## heavily Te-doped diamond (Fd-3m, doping concentration 5.5 × 10²¹ cm⁻³, 3.12% of C lattice sites), periodic array of neutral dopants, at the undoped r2SCAN lattice, site symmetry 3m, no spin-orbit coupling
HSE06 on r2SCAN geometries results
remark: not checked against measurements; another form is close in energy, and other methods may prefer it; the conduction band edge is ill-defined
shift with doping of the lowest-lying state of the split conduction band minimum (CBM): -1.217 eV
CB-edge spectral weight in the lowest split level: 54 %
shift with doping of the next-to-lowest level of the split conduction band minimum (CBM): 0.008 eV
unfolding weight of the second CBM sublevel in order of increasing energy: 34 %